DFT results

| crystal | system | method | remark | result |
|---|---|---|---|---|
| solid Ga(C5H15N2Si)3 (C5H15N2Si has SMILES CN(C)[N-][Si](C)(C)C) | molecular crystal, space group P-1, 4 formula units per primitive cell, hypothetical packing copied from the In analogue | r2SCAN+rVV10//rev-vdW-DF2 | the same calculation in rev-vdW-DF2 missed its lab check on differences between like compounds | sublimation energy at 0 K without ZPE 132.4 kJ/mol; ΔH_subl at 298 K (est., static energy less 2RT) 127.4 kJ/mol |
| solid C3H6AsN (SMILES C[As](C)C#N) | molecular crystal, space group P-1, 2 formula units per primitive cell | rev-vdW-DF2 | this method missed its lab check on differences between like compounds; this functional's sublimation energies depend on the pseudopotentials | sublimation energy at 0 K without ZPE 74.8 kJ/mol; heat of sublimation at 298 K 69.7 kJ/mol; crystal dissociation energy into unrelaxed monomers 76.5 kJ/mol; monomer relaxation energy E(optimized) − E(crystal geometry) -1.6 kJ/mol |
| solid Fe(C6H4NS)(C5H5) | molecular crystal, space group Pnma, 4 formula units per primitive cell | r2SCAN-D4//rev-vdW-DF2 | the same calculation in rev-vdW-DF2 missed its lab check on differences between like compounds | sublimation energy at 0 K without ZPE 99.6 kJ/mol; heat of sublimation at 298 K 94.1 kJ/mol; dispersion component (D4) of the static energy of sublimation 55.5 kJ/mol |
| solid Lu(diglyme)(hfac)3 | molecular crystal, space group Pna21, 4 formula units per primitive cell, hypothetical packing copied from the Tb analogue | PBE0-D4//rev-vdW-DF2 | the same calculation in rev-vdW-DF2 missed its lab check on differences between like compounds | sublimation energy at 0 K without ZPE 120.7 kJ/mol; ΔH_subl at 298 K (est., static energy less 2RT) 115.7 kJ/mol; dispersion component (D4) of the static energy of sublimation 122.8 kJ/mol |
| solid Re(C5HMe4)O3 (C5HMe4 has SMILES Cc1c(C)c(C)[cH-]c1C) | molecular crystal, space group P21/c | r2SCAN+rVV10//rev-vdW-DF2 | the same calculation in rev-vdW-DF2 missed its lab check on differences between like compounds | sublimation energy at 0 K without ZPE 135.9 kJ/mol; heat of sublimation at 298 K 130.1 kJ/mol |
| solid phase of La(iPr-guan)3 | molecular crystal, space group C2/c, 4 formula units per primitive cell, hypothetical packing copied from the Nd analogue | r2SCAN-D4//rev-vdW-DF2 | the same calculation in rev-vdW-DF2 missed its lab check on differences between like compounds | sublimation energy at 0 K without ZPE 136.1 kJ/mol; ΔH_subl at 298 K (est., static energy less 2RT) 131.1 kJ/mol; dispersion component (D4) of the static energy of sublimation 103.1 kJ/mol |
| solid Fe(C5H3BrI)(C5H5) (C5H3BrI has SMILES Brc1c[cH-]cc1I) | molecular crystal, space group P212121, 4 formula units per primitive cell | r2SCAN+rVV10//rev-vdW-DF2 | the same calculation in rev-vdW-DF2 missed its lab check on differences between like compounds | sublimation energy at 0 K without ZPE 101.9 kJ/mol; heat of sublimation at 298 K 97.5 kJ/mol |
| solid Fe(C5F5)(C5H5) (C5F5 has SMILES Fc1c(F)c(F)[c-](F)c1F) | molecular crystal, space group P21/m, 2 formula units per primitive cell | PBE0-D4//rev-vdW-DF2 | the same calculation in rev-vdW-DF2 missed its lab check on differences between like compounds | sublimation energy at 0 K without ZPE 67.6 kJ/mol; heat of sublimation at 298 K 62.4 kJ/mol; dispersion component (D4) of the static energy of sublimation 71.5 kJ/mol |
| solid Ti(C15H39N4Si3)(Me) (C15H39N4Si3 has SMILES C[Si](C)(C)[N-]CCN(CC[N-][Si](C)(C)C)CC[N-][Si](C)(C)C) | molecular crystal, space group Pbca, 8 formula units per primitive cell, hypothetical packing copied from the Zr analogue | PBE0-D4//rev-vdW-DF2 | the same calculation in rev-vdW-DF2 missed its lab check on differences between like compounds | sublimation energy at 0 K without ZPE 103.5 kJ/mol; ΔH_subl at 298 K (est., static energy less 2RT) 98.6 kJ/mol; dispersion component (D4) of the static energy of sublimation 121.2 kJ/mol |
| solid Al2Co(acac)4(OiPr)4 | molecular crystal, space group C2/c, 2 formula units per primitive cell | r2SCAN+rVV10//rev-vdW-DF2 | the same calculation in rev-vdW-DF2 missed its lab check on differences between like compounds | sublimation energy at 0 K without ZPE 199.2 kJ/mol; ΔH_subl at 298 K (est., static energy less 2RT) 194.3 kJ/mol |